{"formula": "amorphous SiO2 with 4.1 OH per nm²", "case": "reaction O-H* + hexyne → O-(hexyne·H)* (hexyne = 3-hexyne), 1.45 nm² cell", "xc": "r²SCAN+rVV10", "remark": "this method missed its lab check on barriers; one patch of a glass that a learned potential made; the slab has a lower form", "activation barrier relative to the adsorbed state [eV]": 1.56, "ΔETS (vs. separated reactants) [eV]": 0.68}